Simulation summary

Calculations on orthorhombic CdAg₂SiS₄ (space group Pmn2₁, orthorhombic) (+1.6% biaxial strain in the (010) plane, other dimensions held) with PBEsol+D3 yield a strain energy of 5.134 meV/atom and a mean in-plane normal stress in the tension-positive convention of 2.346 GPa.